Simulation summary

[r2SCAN] Y2CoRhGa (Imm2): spontaneous magnetization = 0.13 T, DOS spin polarization at EF = 11 %
[r2SCAN+U+rVV10] Cl5Cs3Cu (I422): spontaneous magnetization = 0.039 T
[r2SCAN] InNbRh2 (Fm-3m): spontaneous magnetization = 0.20 T, DOS spin polarization at EF = 10 %
[r2SCAN] B2Fe3Sc (P6/mmm): spontaneous magnetization = 0.85 T, DOS spin polarization at EF = -52 %
[r2SCAN] Ag3Cl2F6Zr (C2/m): spontaneous magnetization = 0.055 T, DOS spin polarization at EF = -82 %
[r2SCAN] Co10CrGe5Mn4 (R-3m): spontaneous magnetization = 1.22 T, DOS spin polarization at EF = 82 %
[r2SCAN+U] Cl8Li2PuSr (P-1): spontaneous magnetization = 0.14 T
[r2SCAN] BaCa2Sr9 (P4/mmm): spontaneous magnetization = 0.037 T, DOS spin polarization at EF = -11 %
[r2SCAN] AlLi4O6Rh (C2): spontaneous magnetization = 0.23 T, DOS spin polarization at EF = -100 %
[r2SCAN+U] O4PaU (P4/mmm): spontaneous magnetization = 0.42 T, DOS spin polarization at EF = 99 %
[r2SCAN] CoGa5Sc6 (Cmmm): spontaneous magnetization = 0.065 T, DOS spin polarization at EF = 21 %
[r2SCAN] Na2CrTi2Se6 (P-1): spontaneous magnetization = 0.19 T
[r2SCAN] Ba2CaCuF14Sb2 (C2/c): spontaneous magnetization = 0.038 T
[r2SCAN] AlO4Pt (I41md): spontaneous magnetization = 0.20 T, DOS spin polarization at EF = -67 %
[r2SCAN+U] hexagonal CsNiF3 (P63/mmc): spontaneous magnetization = 0.27 T [experimental value: CsNiF3 (phase not stated): saturation moment per atom 0.12 μB (4.2 K, not the form ordering near 2.7 K)]
[r2SCAN] Mn2Pd5Pt (Pbam): spontaneous magnetization = 0.96 T, DOS spin polarization at EF = -27 %
[r2SCAN] Na4O5Os (I4): spontaneous magnetization = 0.19 T
[r2SCAN+U] FeO8PaV2 (Cm): spontaneous magnetization = 0.21 T
[r2SCAN+U] F6KMnRb (F-43m): spontaneous magnetization = 0.24 T
[r2SCAN] H2Na3O6Pu (Fdd2): spontaneous magnetization = 0.078 T
[r2SCAN+U] weberite-type Ag2CrF7Ni (Imma): spontaneous magnetization = 0.081 T
[r2SCAN] CuSiTh (P-6m2): spontaneous magnetization = 0.11 T, DOS spin polarization at EF = -34 %
[r2SCAN] BaEuKO6W (F-43m): spontaneous magnetization = 0.47 T
[r2SCAN] Fe4NiPt (Pmmm): spontaneous magnetization = 2.02 T, DOS spin polarization at EF = -56 %